DFT results

Calculations on a surface In atom (bonded to 3 P, and to O of the adsorbate; 0.5 Å below the adsorbate-free surface's top heavy atom; one of 2 alike) beside the adsorbed product of the step MoO2Cl2 → MoO2Cl* + Cl* on pristine InP (110) facet (coverage = 0.68/nm2) with r²SCAN on r²SCAN+rVV10 geometries (remark: the product may have lower forms) yield a ground-state q_Bader(In) of 0.98 e and a Bader charge of In with the core hole (hole charge included) of 1.15 e.

Calculations on a Li-on-In substitution (LiIn) in bixbyite In₂O₃ [No. 206] (charge state 0, at the In site coordinated by 6 O at 2.13–2.23 Å) with r2SCAN meta-GGA yield a Bader atomic charge at a single In site (distance to defect centre: 3.9 Å) of 1.93 e and a mean Bader charge on 2 O atoms at 4.2 Å from the defect centre of -1.27 e.